First-principles data

| crystal | symmetry | theory | result |
|---|---|---|---|
| ZnSiP2 | Ama2 | DFT (PBE) | atomic volume 20 Å3/atom |
| spinel CdGa2O4 | Fd-3m | r2SCAN meta-GGA | εs 11 |